First-principles data

With r2SCAN, we obtain for Al5 Ni2 Sc1 in I4/mmm, #139 an electrons per atom (filled shells, Sc 3d) of 2.2, a band centre from the Fermi level (filled shells, Sc 3d) of -1.79 eV, an electrons per atom (filled shells, Ni 3d) of 8.9, a band centre from the Fermi level (filled shells, Ni 3d) of -2.40 eV, an electrons per atom (filled shells, Al 3p) of 2.3 and a band centre from the Fermi level (filled shells, Al 3p) of -3.80 eV.

With r2SCAN+rVV10, we obtain for C22H22N6O4 in P-1, #2 an electrons per atom (filled shells, C 2p) of 2.7, a band centre from the valence band top (filled shells, C 2p) of -5.68 eV, an electrons per atom (filled shells, H 1s) of 0.7, a band centre from the valence band top (filled shells, H 1s) of -6.44 eV, an electrons per atom (filled shells, O 2p) of 4.6 and a band centre from the valence band top (filled shells, O 2p) of -4.16 eV.

Calculations on Cu1 F6 Fe1 Tl1 in C2, #5 with r2SCAN+U yield an electrons per atom (filled shells, Fe 3d) of 5.5, a band centre from the valence band top (filled shells, Fe 3d) of -5.93 eV, an electrons per atom (filled shells, F 2p) of 5.7 and a band centre from the valence band top (filled shells, F 2p) of -3.19 eV.

Calculations on Hg1 K2 Se2 Sn1 Te2 in Fmm2, #42 with r2SCAN+rVV10 yield an electrons per atom (filled shells, Sn 5p) of 2.2, an electrons per atom (filled shells, Te 5s) of 1.8, a band centre from the valence band top (filled shells, Te 5s) of -10.34 eV, an electrons per atom (filled shells, Te 5p) of 4.7, a band centre from the valence band top (filled shells, Te 5p) of -1.57 eV and an electrons per atom (filled shells, Se 4p) of 4.8.